According to r2SCAN meta-GGA, the (11-20) surface of Zr2CSn MAX phase (P63/mmc) (8.4 Å film) (remark: doubtful: it includes the strain energy of another functional's geometry) has a surface energy of 1.96 J/m².
According to MACE-MPA-0 (machine-learned potential), the (010) facet of NiNbO4 (P2/c) (10.9 Å film) has a surface energy of 0.92 J/m².
According to PET-OMat-S (machine-learned potential), the (010) facet of GeSi2N4 (P21/m) (5.9 Å film) has a surface energy of 2.32 J/m².
At the SevenNet-l3i5 (machine-learned potential) level, the (001) surface of RuNiGeSi (P21) (9.5 Å film) shows a surface energy of 1.23 J/m².
According to rev-vdW-DF2, the (001) surface of rock-salt TiN (Fm-3m) (6.4 Å film) (remark: doubtful: it includes the strain energy of another functional's geometry) has a surface energy of 1.68 J/m².
According to DFT (PBEsol), the (11-20) facet of ordered PbS0.6Se0.4 (R-3m) (4.2 Å film) has a surface energy of 0.27 J/m².
According to PET-MAD-S 1.6 (machine-learned potential), the (11-20) surface of CdHgSSe (P3m1) (6.4 Å film) has a surface energy of 0.29 J/m².
According to DFT (PBEsol), the (110) facet of NaCl-type SrTe (4.7 Å film) has a surface energy of 0.54 J/m².